DFT results

According to DD-PBE0 on HSE06 geometries, a pair made of Ga on the As site and Ga on the As site in ZB gallium arsenide (charge 0, spin 1, about Cs symmetry, nucleus: As with 4 Ga at 2.45 to 2.47 Å, 3.91 Å from the atom with the most spin) (remark: the ground state is unsure; the isotropic part lacks core polarization) has an isotropic part of the ⁷⁵As hyperfine interaction of 32.1 MHz and a b(⁷⁵As) (anisotropic hf term, A∥ = a + 2b) of -10.5 MHz.